DFT results

Si$_3$N$_4$ on the polar planes of Al$_{0.25}$Ga$_{0.75}$N, Si atom (bonded to 5 N at 1.81 to 1.92 Å; 3.1 Å into the amorphous Si3N4 from the interface at the N face (000-1) of Al0.25Ga0.75N) in a stack by PBEsol ΔSCF on HSE06 geometries (remark: atoms' shifts narrowly missed their lab check; one small model of the interface; the frozen core made Si's shifts 12% too large in test molecules) => Si 2p chemical shift from the average binding energy in the bulk-like region of the amorphous Si$_3$N$_4$ 0.24 eV, initial-state component of the silicon 2p chemical shift from the mean peak position inside the amorphous Si$_3$N$_4$ 0.46 eV, screening contribution to the Si 2p binding energy shift relative to the average in the amorphous Si$_3$N$_4$ interior -0.22 eV
otherwise H-covered Si(001)-2×1, band of the antisymmetric Si-H stretch of SiH3 bonded to Si (2 modes per cell) at the reacting site after the step Si2H6(g) → Si2H5* + H* (at the two atoms of one dimer (bare Si and bare Si)), 2.4 nm² cell by r2SCAN+rVV10 (remark: the product may have lower forms) => harmonic frequency ω of the band's lowest-frequency mode 2209 cm^-1, highest harmonic frequency in the band 2220 cm^-1, harmonic vibrational wavenumber for light polarised along the surface normal 2211 cm^-1, ν̃_harm for in-plane polarised light 2218 cm^-1